Task: estimate the r2SCAN+rVV10 result for a freestanding (001)-oriented ZrO2 thin film 6 cation layers thick, cut from the ferroelectric orthorhombic Pca2_1 phase (polar axis along c, under +3% biaxial strain, 1 OH⁻ adsorbed on the positive surface and 1 H⁺ on the negative surface per 28 Å² cell) (remark: not checked against measurements; includes the effect of the field from its faces' net charge).
Answer: surface excess stress per side of the slab, parallel to the 5.21 Å cell axis (negative if compressive) 0.98 N/m, surface excess stress per side of the slab, at right angles to the 5.21 Å cell axis (negative if compressive) 0.07 N/m and abs. excess shear stress (per face, along the 5.21 Å cell axis) 2.31 N/m